CaMg2Sb2(0001) grown on CaMg2N2(0001); r2SCAN+rVV10; work of separation 0.91 J/m²; shortest distance across 2.13 Å; interface dipole 1.06 eV
Cmcm YGe3(010) on Cmcm Hf3AlN(001); r2SCAN+rVV10; work of separation 3.19 J/m²; shortest distance across 2.50 Å; contact potential 0.90 eV
Cmcm SrSn(010) on F-43m InSb(110); r2SCAN+rVV10 (remark: this method failed a lab check: work of separation); work of separation 0.70 J/m²
CuAl2(110) grown on As2Se3(010); r2SCAN+rVV10 (remark: this method failed a lab check: work of separation); work of separation 0.67 J/m²
P42/mnm MgH2(101) on Cmcm InPO4(010); r2SCAN+rVV10; work of separation 1.97 J/m²; shortest distance across 1.71 Å; interface dipole -0.89 eV
Rh(111) grown on BaAgSb(0001); r2SCAN+rVV10 (remark: this method failed a lab check: work of separation); work of separation 1.00 J/m²
Sr2TiO4(001) covered by W(110); r2SCAN+rVV10 (remark: the interface didn't stay intact; this method failed a lab check: a work of adhesion's change between two substrates); work of separation 1.44 J/m²; work of adhesion (at most twice the metal's surface energy) 1.44 J/m²; contact angle 129 degrees
NaCl(110) grown on CeO2(110); r2SCAN+rVV10; work of separation 0.97 J/m²; shortest distance across 2.36 Å; interface dipole 1.86 eV